DFT results

According to ωB97M(2)//PBE0-D3(BJ), the gas-phase reaction Cu(iPr-fmd) → Cu + iPr-fmd (iPr-fmd: N,N'-diisopropylformamidinato) (remark: not checked against measurements) has a DH_298 (bond dissociation enthalpy) of 282.3 kJ/mol. At the ωB97M-V//ωB97X-D3(BJ) level, Cl⁻ production by DEA to gas-phase MoSCl with MoS as the neutral fragment (remark: not checked against measurements) shows a 0 K thermochemical threshold energy of 0.86 eV. According to ωB97M-V//ωB97X-D3(BJ), the gas-phase dissociative electron attachment e⁻ + Hdmae → CH2NMe2⁻ + CH2OH (parent molecule: 2-dimethylaminoethanol) (remark: not checked against measurements) has a 0 K thermochemical threshold energy of 3.67 eV. According to PBE0-D3(BJ), the gas-phase reaction GaH3(NCMe) → GaH3 + MeCN (NCMe: acetonitrile) (remark: this method missed its lab check) has a DH_298 (bond dissociation enthalpy) of 58.3 kJ/mol and a ΔrS(298 K, 1 bar) of 118 J/(mol K). At the hybrid DFT (HSE06) level, C on O's site near the interface of amorphous SiO2 on amorphous InGaZnO4 (model 2) (1.7 Å into the amorphous SiO2 from interface 1) (remark: one site in one model; one charge is only metastable; this method missed its lab check) shows a thermodynamic transition level ε(+1/0) relative to the valence band maximum of amorphous InGaZnO₄ of 3.44 eV. At the CCSD(T)//ωB97X-D3(BJ) level, the gas-phase EI fragmentation pathway PH₂(CF₃) + e⁻ → PH(CF₃) + H⁺ + 2e⁻ (remark: not checked against measurements) shows a 0 K thermochemical threshold energy of 17.10 eV. At the RPBE//rev-vdW-DF2 level, N₂H₄(ads) on Rh(211) (remark: the same calculation in rev-vdW-DF2 missed its lab check on binding energies) shows a harmonic free energy of adsorption at 10 Pa and 200 °C of 0.34 eV, a harmonic free energy of adsorption at 10 Pa and 300 °C of 0.59 eV and a harmonic free energy of adsorption at 10 Pa and 400 °C of 0.84 eV. According to rev-vdW-DF2//r2SCAN+rVV10, tetrakis(dimethylamido)hafnium adsorbed on a full inhibitor layer of trimethoxy(propyl)silane (bound by Si(nPr)(OMe)3 + H* → SiC5H13O2* + CH4O; 2.3 per nm²), less one molecule per cell, on hydroxylated m-ZrO₂(1̄11) with 4.5 × 10¹⁴ bridging OH/cm² (slab cell with a surface area of 1.33 nm²) (remark: not checked against measurements) has an energy of molecular adsorption, with negative values meaning bound of -1.63 eV. At the PBEsol + dilute-defect thermodynamics with r2SCAN vibrations level, interstitial Al in Al3Y in P63/mmc (in an open site, not as a dumbbell, lowest such form found) (remark: not checked against measurements) shows a log10 ceq (per lattice site) at 400 °C, stoichiometric composition of -21.9, a lg cd at thermal equilibrium, 400 °C, +0.2 at.% Al off stoichiometry, cd per lattice site of -19.7 and a lg cd at thermal equilibrium, 400 °C, +0.2 at.% Y off stoichiometry, cd per lattice site of -25.3. At the optB88-vdW//r2SCAN+rVV10 level, the reaction [C5H7O2]* + Ru(tmm)(CO)3 → [C5H7O2]Ru(tmm)(CO)2* + CO (Ru(tmm)(CO)3 = tricarbonyl(trimethylenemethane)ruthenium) at a full inhibitor layer of acetylacetone (enol) (bound by Hacac + OH* → C5H7O2* + H2O; 2.8 per nm²) on Cu2O(100) with 5.6 bridging OH per nm² (a model of copper's native oxide) (1.43 nm² cell) (remark: not checked against measurements; the separated products may be too high) shows an overall reaction energy, separated reactants to separated products of 1.08 eV. According to r2SCAN+rVV10, one Xe atom in hydrogenated amorphous silicon carbide (SiC:H) with 42% H (modelled as Si40C44H60) (at one cell's bottleneck, centred 1.04 Å from the nearest atom of the undisturbed glass, closest contact Xe to H 2.36 Å) (remark: the glass is a bond-switching model; the top is approximate, as no saddle converged) has a length of the activated jump of 6.8 Å, a Δr_max of the glass atoms (initial to final state of the jump) of 0.7 Å, a migration energy Em for that individual jump from its shallower side, computed with coarser settings of 1.67 eV and a diffusion barrier of that individual hop from its more stable site, with coarser settings of 3.68 eV. According to r2SCAN-D4//ωB97X-D3(BJ), the reaction NbO(NH₂)₃(g) + e⁻ → NbO(NH₂)₂⁺(g) + NH₂⁻(g) + e⁻ (remark: not checked against measurements; a structure keeps a stray imaginary mode) has a 0 K thermochemical threshold energy of 10.31 eV. According to DFT (r2SCAN), an O atom (bonded to 2 In and 1 Ga; 3.12 Å from the defect) at interstitial H (charge -1; as a hydroxyl; nearest metals Zn at 2.5 Å, Ga at 2.8 Å, In at 2.8 Å, In at 3.0 Å and In at 3.0 Å) in a-In–Ga–Zn–O with cation ratio In:Ga:Zn = 2:1:1 (remark: not checked against measurements; a learned potential made the glass; it may ionize in a larger cell; metals trap two of the electrons, and in HSE06 such forms are almost never as stable as charge +1; without the cell's charged background, about 0.2 eV higher per unit of positive charge; with the core hole its sign may differ) has an O 1s binding energy shift without final-state effects, relative to the O average in the defect-free film of -0.05 eV and a change in the atom's initial-state O 1s binding energy on introducing the defect of -0.01 eV. At the LAK on r2SCAN geometries level, an In atom (bonded to 5 O; 3.41 Å from the defect) at interstitial H (charge -1; as H on metal; nearest metals In at 1.8 Å, Ga at 1.9 Å, Zn at 3.3 Å, In at 3.4 Å and In at 3.4 Å) in a-In–Ga–Zn–O with cation ratio In:Ga:Zn = 2:2:1 (remark: such values missed their lab check, which had only other elements; a learned potential made the glass; usually not the lowest form at this charge; includes a lasting rearrangement of the glass) shows an indium-115 quadrupolar coupling C_Q of -225 MHz. At the PBE0-D3(BJ)/SMD//B3LYP-D4 level, acid hydrolysis of the Al–O bond in the Al₂O₃ cluster model Al(OH)F(H₂O)-OAl(OH)₂(H₂O) by aqueous H₃O⁺ (hydrolytic pathway, 1 M etchant, 3 added explicit waters) (remark: this method missed its lab check; includes the metal's uptake of water; the metal may hold too few waters; forms with a further bridge, which can be much lower, were left out) shows a G(reactant complex) − G(separated reactants) at 25 °C of -52.3 kJ/mol, a free energy barrier to Al–O bond breaking measured from the isolated reactants at 25 °C of 4.0 kJ/mol and a Gibbs free energy of the product complex relative to the separated reactants at 25 °C of -14.9 kJ/mol. According to r2SCAN+rVV10, the reaction O-H* + MoO2Cl2 → O-MoOCl2(OH)* on (0001)-oriented 4H-SiC whose topmost Si atoms each carry one OH (slab cell with a surface area of 0.98 nm²) (remark: an unconfirmed saddle; on the hexagonally stacked one of this polytype's two terraces) has a lower bound on the imaginary frequency of the transition state of 1033 cm^-1. At the r2SCAN+rVV10 level, wurtzite GaN with 33.3% In on the cation sublattice (+2% biaxially strained (0001) film, disorder represented by a single Ga₃₂In₁₆N₄₈ SQS, concerted polarization flip through the flat-layered hexagonal structure) shows a V/N_cation at the transition state of 24.59 Å3, a transition-state c/a ratio of 1.495 and a calculated energy band gap (at the transition state) of 1.38 eV. At the r2SCAN+rVV10 level, a surface O atom (bonded to Si, and to Si of the adsorbate; 0.4 Å below the adsorbate-free surface's top heavy atom) beside the adsorbed product of the step O-Si(nPr)Cl2* + H2O → O-Si(nPr)Cl(OH)* + HCl (earlier: Si(nPr)Cl3 binds at O-H and loses Cl as HCl) on amorphous SiO₂ with 4.1 OH groups/nm² (surface concentration Γ = 0.69 nm⁻²) (remark: one small patch, and a learned potential made the glass; the surface is metastable, as it has a lower form; the product may have lower forms) shows a bond distance R(O–Si) of 1.61 Å and an O(surface)-Si(adsorbate) bond distance of 1.62 Å. At the harmonic transition-state theory on rev-vdW-DF2 level, *Ni(CO)₃ → *Ni(CO)₂ + *CO on the Si-terminated (111) facet of NiSi₂ (remark: this method missed its lab check on barriers; the saddle has no imaginary mode on a rigid slab) shows a decadic logarithm of the forward rate coefficient in s⁻¹ at 200 °C of 9.5, a decadic logarithm of the forward rate coefficient in s⁻¹ at 300 °C of 10.0, a decadic logarithm of the forward rate coefficient in s⁻¹ at 400 °C of 10.4 and a common logarithm of the rate constant of the back reaction in s⁻¹ per site, at 300 °C and unit coverages of 12.9. According to DFT (r2SCAN), an O atom (bonded to 2 In, 1 Ga and 1 Zn; 2.81 Å from the defect) at an O vacancy holding one H (charge -1; as H on metal; the missing O was bonded to 1 In, 2 Ga and 1 Zn; nearest metals Ga at 1.3 Å, In at 1.7 Å, Zn at 2.7 Å, Ga at 3.1 Å and Zn at 3.3 Å) in amorphous In-Ga-Zn oxide (In:Ga:Zn = 2:1:3) (remark: such values missed their lab check; a learned potential made the glass; metals trap two of the electrons, and in HSE06 such forms are almost never as stable as charge +1) has a ¹⁷O quadrupolar coupling constant C_Q of 2.56 MHz and a ηQ of 0.66. According to r2SCAN+rVV10, the α-PbO₂-type polymorph of TiO₂ with 1 Er-for-Ti and 1 F-for-O substitutions in 8 f.u. (space group P1, fully optimized lattice, most stable atomic arrangement found) (remark: not checked against measurements; the α-PbO2-type cell's phonons weren't tested) has a smallest unit-cell parameter of 4.638 Å, a median of the lattice constants a, b and c of 4.957 Å, a maximum lattice parameter of 5.522 Å, a V/Z of 31.73 Å3 and a largest atomic shift from an ideal position of 0.33 Å. At the DFT (r2SCAN) level, Al_Ni in Ni₅Al₃ in Cmmm (the Ni 4h position (a < b)) shows a relaxation volume in a 192-site supercell of 6.3 Å3, a shortest defect–Ni distance of 2.47 Å and an off-center displacement of the Al defect atom of 0.15 Å. According to DFT (r2SCAN), a Zn atom (bonded to 4 O; to 5 O without the defect; 3.33 Å from the defect) at an O vacancy holding two H (charge +2; as one H on metal and a hydroxyl; the missing O was bonded to 1 In, 1 Ga and 2 Zn; nearest metals Ga at 1.9 Å, Zn at 2.1 Å, Zn at 2.5 Å, In at 2.6 Å and Ga at 3.5 Å) in InGaZnO₄ quenched into the amorphous state at 3 K ps⁻¹ (remark: such values missed their lab check; a learned potential made the glass; includes a lasting rearrangement of the glass) has a nuclear quadrupole coupling constant C_Q of ⁶⁷Zn of 25.2 MHz and a ηQ of 0.61. According to DFT (r2SCAN), La_Ti in tetragonal BaTiO₃ (remark: the perfect host is probably unstable at 0 K) has a number of singly occupied orbitals in the 0 charge state of 1 and a number of singly occupied orbitals in the -1 charge state of 0.0.